Computed values

Q: What does MVS give for HfVSe<sub>3</sub>Te (space group #6) (spin-unpolarized)?
A: The electronic DOS in a window of about ±0.4 eV centered on the Fermi energy is 0.702 states/eV per atom.

Task: estimate the r2SCAN meta-GGA result for SrPtGa2Si (space group I4mm) (at 10 GPa).
Answer: volume 18.0 Å3/atom

Q: What does DFT-LDA give for ScPtNS (space group #123)?
A: The theoretical E<sub>gap</sub> is 0.00 eV.

Q: What does SCAN give for Li<sub>2</sub>HgSiSe<sub>4</sub> (space group #121) (remark: doubtful: it includes the strain energy of another functional's geometry)?
A: The formation energy from the elements is -0.81 eV/atom.

Q: What does r2SCAN meta-GGA give for Fe<sub>3</sub>Rh<sub>4</sub>Si (space group #139)?
A: The volume is 13.1 Å3/atom.

Q: What does vdW-DF3-opt2 give for Nb<sub>2</sub>TiGeC<sub>4</sub> (space group #156) (lattice fixed to that of Nb<sub>2</sub>TiSiC<sub>4</sub>)?
A: The electronic DOS in a window of about ±0.2 eV centered on the Fermi energy is 0.463 states/eV per atom.

Task: estimate the DFT (PBEsol) result for HfMn2Ga4 (space group Immm).
Answer: formation energy from the elements -0.13 eV/atom

Q: What does r2SCAN meta-GGA give for Hf<sub>6</sub>PtAl<sub>2</sub> (space group #189) (+0.8% [1-100] uniaxial strain)?
A: The electronic DOS in a window of about ±0.2 eV centered on the Fermi energy is 0.734 states/eV per atom, the strain energy is 0.662 meV atom⁻¹ and the longitudinal stress in uniaxial tension (+) or compression (−) is 1.318 GPa.

Q: What does r2SCAN+rVV10 give for MnAt<sub>2</sub> (space group #12)?
A: The volume is 36.2 Å3/atom.

Task: estimate the HSE06 hybrid DFT result for triclinic MnC18N5H16O4 (space group No. 2) ([001] axis strained uniaxially by +4.5%).
Answer: net spin moment 0.09 Bohr magnetons per atom

Task: estimate the MACE-MPA-0 (machine-learned potential) result for Fe<sub>5</sub>CoRh<sub>2</sub> (space group #131).
Answer: polycrystalline shear wave velocity 3.112 km s⁻¹ and Debye temperature Θ<sub>D</sub> from the average sound velocity 443.8 K

Q: What does r2SCAN+rVV10 give for calcium astatide (CaAt<sub>2</sub>) (space group #164) ((0001) biaxial strain, ε = +2%)?
A: The hole effective mass (harmonic mean over directions) is 0.521 m0, the strain energy is 3.103 meV atom⁻¹ and the direction-averaged in-plane stress σ<sub>ip</sub> (positive for tension) is 0.618 GPa.

Q: What does r2SCAN+rVV10 give for Li2ReI6 (space group P-31m) (remark: not the ground state)?
A: The net spin moment is 0.33 Bohr magnetons per atom.

Q: What does r2SCAN meta-GGA give for Hf<sub>3</sub>Ta<sub>2</sub>WN<sub>6</sub> (space group #156)?
A: The electronic DOS in a window of about ±0.4 eV centered on the Fermi energy is 0.310 states/eV per atom.

Task: estimate the HSE06 hybrid DFT result for Pt<sub>2</sub>Zn<sub>4</sub>InSi (space group #187).
Answer: electronic DOS in a window of about ±0.2 eV centered on the Fermi energy 0.145 states/eV per atom

Q: What does r2SCAN+rVV10 give for Ta<sub>2</sub>Ru<sub>2</sub>SiGe (space group #6)?
A: The electronic DOS in a window of about ±0.2 eV centered on the Fermi energy is 0.679 states/eV per atom.